First-principles data

Task: estimate the PBEsol result for the (001) surface plane of Nb2MoSi6 (space group C222, No. 21) (19.6 Å film).
Answer: surface energy 2.38 J/m2

Q: What does SevenNet-l3i5 (machine-learned potential) give for the (100) surface plane of LiFeAs (space group P4/nmm, No. 129) (3.8 Å film)?
A: The surface energy is 1.01 J/m2.